Calculated properties

[MACE-MPA-0 (machine-learned potential)] In2Al4N5P (P3m1): lowest Γ-point phonon frequency excluding acoustic modes (imaginary reported as negative) = 47.96 cm^-1
[MS0] Hf2N2Se (P6_3/mmc), -1.6% isotropic strain within the (0001) plane: atomic volume = 14.4 Å³/atom
[r²SCAN] SnZrTe4 (Imm2): density of states within about 0.2 eV of the Fermi energy = 0.298 states/eV per atom
[PBEsol] GaNbZr (I4/mmm), uniaxial ε_[110] = +3%, ε_⊥ = 0: density of states within about 0.2 eV of the Fermi energy = 0.848 states/eV per atom, strain energy = 13.33 meV atom⁻¹, axial stress under uniaxial loading (tensile positive) = 7.774 GPa